[DFT-r2SCAN] Sr2InAlS5 (strontium indium aluminum sulfide) (No. 36), (010) slab, InS termination above S: filled surface states above valence top = 0.55 eV, empty surface states below conduction bottom = 0.20 eV, tensile surface stress averaged over directions = 0.2 N/m
[DFT-r2SCAN] Sr2B2O5 (P21/c), (001) surface, ending in O over O and B: filled surface states above valence top = 0.54 eV, tensile surface stress averaged over directions = -0.1 N/m